First-principles data

- Co3PdNi4 [C2/m, no. 12], pressurized to 10 GPa: BEEF-vdW N(E) within ~0.2 eV of EF 1.046 states/eV per atom, spin polarization near EF -72.32 %, largest single-site spin moment (m_max) 1.703 μB
- Ga3Al2N4P [R3m, no. 160], pressurized to 6 GPa: r²SCAN N(E) within ~0.2 eV of EF 0.063 states/eV per atom
- A15 Nb3Pt [Pm-3n, no. 223], under biaxial strain of -2% in the (110) plane: r2SCAN+SOC N(E) within ~0.2 eV of EF 1.177 states/eV per atom, E_strain 15.31 meV per atom, ⟨σ∥⟩ (tension positive) -7.374 GPa
- TiIr [P4/mmm, no. 123], +0.8% uniaxial strain parallel to [110]: r2SCAN+rVV10 N(E) within ~0.2 eV of EF 0.878 states/eV per atom, ⟨vF⟩ 4.459 10⁵ m/s, E_strain 0.589 meV per atom, uniaxial tensile stress (negative in compression) 1.525 GPa